Calculated properties

Formula, Space group, Case, Theory, Remark, Result
WSn3S5Se3, Cm, "neutral W interstitial, 24-atom cell, from the pure elements", MACE-MPA-0 (machine-learned potential), -, E_form 0.77 eV
chalcopyrite copper indium telluride, -, "Ni_Cu defect, 1/10 substitution", SOGGA11, "doubtful: the moment doesn't fit the electron count, so bands are partly filled on this k-mesh", cell spin magnetic moment 0.750 μ_B; largest local magnetic moment (spin contribution) 0.433 μ_B
AuMoZr₂, "P4/mmm, no. 123", -, DFT-PBEsol, -, lowest zone-centre optic mode frequency (negative when imaginary) 104.4 cm-1
Sr₄Te₃S, "Pm-3m, no. 221", -, PBEsol+D3(BJ), -, hole effective mass (harmonic mean over directions) 0.333 m_0; G_H 25.92 GPa; VRH-averaged elastic modulus E 64.66 GPa; highest zone-center phonon frequency of the computed cell 162.2 cm-1; ΔH_mix relative to SrTe (Fm-3m) and SrS (Fm-3m) 71.30 meV per atom; polycrystalline Poisson's ratio ν (Hill average) 0.247
AcOH (10-10) surface, "R-3m, no. 166", slab thickness = 6.0 Å, DFT-PBEsol, -, valence band maximum below the vacuum level 3.88 eV
YLuO3, R3c, "(11-20) surface, 5.7 Å film", DFT (r2SCAN), -, conduction band minimum below the vacuum level 1.75 eV
Al₅Se₈ (001) surface, "F-43m, no. 216", slab thickness = 5.2 Å, PBEsol+D3, -, WF 5.73 eV
Y2SiS, I41/amd, "(100) surface, 11.2 Å film", r2SCAN+SOC, -, WF 3.75 eV